{"compound": "Mg3Cu3In", "space_group": "R-3m, #166", "method": "r2SCAN", "density [g/cm^3]": 5.139, "mean nearest-neighbour (NN) spacing [angstrom]": 2.702, "lattice parameter a [angstrom]": 8.816, "unit-cell parameter c [angstrom]": 5.450, "Cu-site bond length averaged over the 8 nearest neighbours [angstrom]": 2.708}
{"compound": "Pt4Al3Ge", "space_group": "Pm, #6", "method": "PBEsol", "density [g/cm^3]": 12.32, "mean nearest-neighbour (NN) spacing [angstrom]": 2.510, "lattice parameter a [angstrom]": 5.533, "b-axis lattice constant [angstrom]": 3.771, "unit-cell parameter c [angstrom]": 6.033, "conventional unit-cell parameter β [degrees]": 90.28}
{"compound": "Pb3GeS3Se", "space_group": "Pmmm, #47", "method": "r2SCAN", "density [g/cm^3]": 7.017, "mean nearest-neighbour (NN) spacing [angstrom]": 2.905, "lattice parameter a [angstrom]": 4.171, "b-axis lattice constant [angstrom]": 5.888, "unit-cell parameter c [angstrom]": 8.376, "Ge-site bond length averaged over the 6 nearest neighbours [angstrom]": 2.878}
{"compound": "CuAu-I GaAlAs2", "method": "r2SCAN", "density [g/cm^3]": 4.486, "mean nearest-neighbour (NN) spacing [angstrom]": 2.455, "lattice parameter a [angstrom]": 4.014, "unit-cell parameter c [angstrom]": 5.665, "minimum nearest-neighbour distance for Ga [angstrom]": 2.459}
{"compound": "Mg2Hf2As3P", "space_group": "Pm, #6", "method": "r2SCAN", "density [g/cm^3]": 6.843, "mean nearest-neighbour (NN) spacing [angstrom]": 2.688, "lattice parameter a [angstrom]": 6.613, "b-axis lattice constant [angstrom]": 3.816, "unit-cell parameter c [angstrom]": 6.729, "conventional unit-cell parameter β [degrees]": 109.1}
{"compound": "SrMgCu2Cd2", "space_group": "P-3m1", "method": "r2SCAN", "density [g/cm^3]": 5.824, "mean nearest-neighbour (NN) spacing [angstrom]": 2.820, "lattice parameter a [angstrom]": 4.543, "unit-cell parameter c [angstrom]": 7.398, "Cd-site bond length averaged over the 7 nearest neighbours [angstrom]": 2.798}
{"compound": "Lu2O2S", "space_group": "P-3m1, #164", "method": "r2SCAN", "density [g/cm^3]": 8.952, "mean nearest-neighbour (NN) spacing [angstrom]": 2.331, "lattice parameter a [angstrom]": 3.700, "unit-cell parameter c [angstrom]": 6.479, "Lu-site bond length averaged over the 4 nearest neighbours [angstrom]": 2.219, "observed": "density 8.9 g/cm³, a = 3.709, c = 6.486 Å (La2O3 type)"}
{"compound": "ScAl3N4", "space_group": "Pm, #6", "method": "r2SCAN", "density [g/cm^3]": 3.333, "mean nearest-neighbour (NN) spacing [angstrom]": 1.902, "lattice parameter a [angstrom]": 5.044, "b-axis lattice constant [angstrom]": 3.202, "unit-cell parameter c [angstrom]": 5.611, "conventional unit-cell parameter β [degrees]": 90.34}
{"compound": "MgZnSe2", "space_group": "Pmn2_1, #31", "method": "r2SCAN", "density [g/cm^3]": 4.064, "mean nearest-neighbour (NN) spacing [angstrom]": 2.485, "lattice parameter a [angstrom]": 4.136, "b-axis lattice constant [angstrom]": 7.196, "unit-cell parameter c [angstrom]": 6.798, "Se-site bond length averaged over the 4 nearest neighbours [angstrom]": 2.517}
{"compound": "La2RuPtSi6", "space_group": "Amm2, #38", "method": "PBEsol", "density [g/cm^3]": 6.915, "mean nearest-neighbour (NN) spacing [angstrom]": 2.516, "lattice parameter a [angstrom]": 6.016, "b-axis lattice constant [angstrom]": 6.025, "unit-cell parameter c [angstrom]": 9.837, "Pt–neighbour distance averaged over the 5 closest atoms [angstrom]": 2.426}
{"compound": "Co3Ag2Ni", "space_group": "C2/m", "method": "PBEsol", "density [g/cm^3]": 9.927, "mean nearest-neighbour (NN) spacing [angstrom]": 2.502, "lattice parameter a [angstrom]": 8.571, "b-axis lattice constant [angstrom]": 2.621, "unit-cell parameter c [angstrom]": 7.350, "conventional unit-cell parameter β [degrees]": 113.9}
{"compound": "ScY2AlN4", "space_group": "P2/m, #10", "method": "r2SCAN", "density [g/cm^3]": 5.159, "mean nearest-neighbour (NN) spacing [angstrom]": 2.261, "lattice parameter a [angstrom]": 5.657, "b-axis lattice constant [angstrom]": 3.259, "unit-cell parameter c [angstrom]": 5.690, "conventional unit-cell parameter β [degrees]": 110.2}